{"formula": "ordered Mg0.75Hg0.25Se", "sg": "Pmn21, orthorhombic", "case": "Ag_Hg, on 1 of 4 sublattice sites", "xc": "rSCAN", "remark": "doubtful: it includes the strain energy of another functional's geometry", "substitution energy E_sub [eV]": 1.3}
{"formula": "AuGa2", "sg": "I4/mmm", "case": "Sn substituting for Ga, under -1% of biaxial strain in the (001) plane, 1 in 16", "xc": "vdW-DF-C09", "remark": "doubtful: it includes the strain energy of another functional's geometry", "substitution energy E_sub [eV]": 0.3}
{"formula": "Te2SeO7", "case": "substitutional vanadium impurity at the Te site in a sheet, on 1 of 8 sublattice sites", "xc": "DFT-HSE06", "electron affinity [eV]": 5.6}
{"formula": "TiSe (titanium monoselenide)", "sg": "Pnma, orthorhombic", "case": "(110) slab, 4.5 Å slab", "xc": "DFT-PBEsol", "surface formation energy [J/m^2]": 1.2}
{"formula": "Au-Ag compound Au2Ag", "sg": "I4/mmm, tetragonal", "case": "(001) slab, 18.4 Å slab", "xc": "PBEsol+D3", "DOS near EF (about ±0.2 eV) [states/eV per atom]": 0.287}
{"formula": "Pb3O4 (red lead)", "sg": "Pbam, orthorhombic", "lab value": "Pb3O4 (P42/mbc): refractive index 2.42 (at 589 nm)", "xc": "DFT-r2SCAN", "optical absorption threshold at 10 per micron [eV]": 2.763, "optical reflectivity at a wavelength of 589 nm [%]": 22.77, "refractive index n (λ = 589 nm)": 2.820, "extinction coefficient κ (λ = 589 nm)": 0.118, "refractive index n (λ = 193 nm)": 1.911, "extinction coefficient κ (λ = 193 nm)": 1.741}
{"formula": "BiSb5Se6Te3", "sg": "P1, triclinic", "case": "Sb_Te[0] (next to 2 Bi and 4 Sb), supercell size: 30 atoms, reference: pure elements", "xc": "rev-vdW-DF2", "remark": "doubtful: it includes the strain energy of another functional's geometry", "energy of formation [eV]": 1.0}
{"formula": "Co-Ni-Mn compound Co3NiMn4", "sg": "Im-3m, cubic", "xc": "PBEsol+DMFT", "largest screened d-shell local moment in the paramagnetic phase [Bohr magnetons]": 3.370, "maximum instantaneous local moment of a d shell [Bohr magnetons]": 3.566}
{"formula": "Mg4La2PtAg", "sg": "Amm2", "case": "(110) surface, 3.9 Å film", "xc": "DFT-r2SCAN", "DOS near EF (about ±0.2 eV) [states/eV per atom]": 0.836}
{"formula": "calcium scandium palladium germanide Ca2ScPd4Ge3", "sg": "P-4m2, tetragonal", "xc": "DFT-HSE06", "DOS near EF (about ±0.4 eV) [states/eV per atom]": 0.424}
{"formula": "dolerophanite (Cu2SO5)", "lab value": "formation enthalpy -223.8 kcal/mol (single crystal, 298 K)", "xc": "DFT-r2SCAN", "E_f [eV/atom]": -1.1}
{"formula": "copper molybdenum bromide Cu2MoBr6", "sg": "R-3, rhombohedral", "case": "sheet, 2-layer", "xc": "HSE03", "magnetic moment per atom [μ_B/atom]": 0.2}
{"formula": "NbVRu2", "sg": "P4/mmm", "case": "(110) surface, 8.2 Å film", "xc": "MS-B86bl", "remark": "doubtful: it includes the strain energy of another functional's geometry", "surface formation energy [J/m^2]": 2.8}
{"formula": "gold oxide AuO", "sg": "P21/c, monoclinic", "case": "(110) slab, 7.8 Å slab", "xc": "DFT (LDA)", "work function Φ [eV]": 6.6}
{"formula": "Pt-Cu-Zn compound Pt5Cu6Zn", "sg": "Immm, orthorhombic", "case": "(001) slab, 17.1 Å slab", "xc": "DFT-HSE06", "remark": "doubtful: it includes the strain energy of another functional's geometry", "surface formation energy [J/m^2]": 1.7}
{"formula": "Ti2RuRhCo2Al2", "sg": "P-4m2, tetragonal", "xc": "PET-OMat-S (machine-learned potential)", "volume per atom [Å³/atom]": 13}
{"formula": "vanadium silicide V7Si", "sg": "I4/mmm, tetragonal", "xc": "DFT-r2SCAN", "DOS near EF (about ±0.2 eV) [states/eV per atom]": 1.284}
{"formula": "Ba-Pt-Al compound Ba2PtAl2", "sg": "R-3m, rhombohedral", "xc": "PET-OMAD-S (machine-learned potential)", "C11 [GPa]": 84.46, "C12 [GPa]": 32.75, "C13 [GPa]": -2.06, "C33 [GPa]": 45.08, "C44 [GPa]": -4.01}
{"formula": "W4Mn3Cr5Ge2Si2", "sg": "Fmm2, orthorhombic", "xc": "DFT (LDA)", "remark": "doubtful: it includes the strain energy of another functional's geometry", "W2Mn4GeSi–W2Cr4GeSi mixing energy (P4/mmm endmembers as reference) [meV/atom]": 62.40}
{"formula": "GeSi3C3Sn (010) surface", "sg": "Amm2, orthorhombic", "case": "6.9 Å slab", "xc": "r2SCAN+SOC", "work function Φ [eV]": 4.8}
{"formula": "Mg-Y-In compound Mg2Y3In", "sg": "P-3m1, trigonal", "xc": "DFT-PBEsol", "volume per atom [Å³/atom]": 26}
{"formula": "titanium rhodium nickel boride Ti2Rh4Ni2B", "sg": "I4/mmm, tetragonal", "xc": "vdW-DF2", "DOS near EF (about ±0.2 eV) [states/eV per atom]": 0.648}
{"formula": "Co-Pt compound Co2Pt7", "sg": "Fmmm, orthorhombic", "xc": "DFT-r2SCAN", "volume per atom [Å³/atom]": 15}
{"formula": "strontium iron oxide Sr2FeO3", "sg": "Immm, orthorhombic", "case": "(010) slab, 7.6 Å slab", "xc": "HISS", "remark": "doubtful: it includes the strain energy of another functional's geometry", "surface formation energy [J/m^2]": 1.0}